| crystal | symmetry | case | functional | remark | E_form [eV] |
|---|---|---|---|---|---|
| Ta-W-Mo compound TaW₄Mo | P2₁/m, #11 | neutral vacant W site (next to 3 Mo and 5 W), 24-atom cell, from the pure elements | PBEsol | - | 4.55 |
| calcium hafnium sulfide CaHf₄S₈ | R3̄m, #166 | neutral vacant S site (3-fold site), 26-atom cell, from the pure elements | r2SCAN+SOC | doubtful: it includes the strain energy of another functional's geometry | 4.49 |
| La2SeF2Cl2 | R-3m | neutral Se interstitial, 28-atom cell, from the pure elements | HSE06+D3(BJ) | doubtful: it includes the strain energy of another functional's geometry | 1.82 |
| barium palladium gold boride Ba₂Pd₆AuB | R3̄m, #166 | neutral Pd antisite on the Au site, 40-atom cell, from the pure elements | mBEEF | doubtful: it includes the strain energy of another functional's geometry | 0.74 |